HSE06@PBE gives a sheet of CaH2O2 (+3% biaxial strain in its plane) a VBM depth below vacuum of 6.38 eV.
DFT (r2SCAN) predicts that a sheet of NiPO3 (on the lattice of TiPO3) has a VBM depth below vacuum of 7.67 eV.